| Formula | System | Functional | Remark | Energetically favored charge state with the Fermi level at the top of the valence band of amorphous In₂O₃ [e] | Stable charge state at the CBM of amorphous In₂O₃ [e] |
|---|---|---|---|---|---|
| oxygen vacancy near the a-HfO₂/a-In₂O₃ interface | 6.5 Å into the amorphous In2O3 from interface 2, at a site bonded to 4 In | TASK | one site in one model; shallow levels aren't counted; a lower structure may be missing | 2 | 0.00 |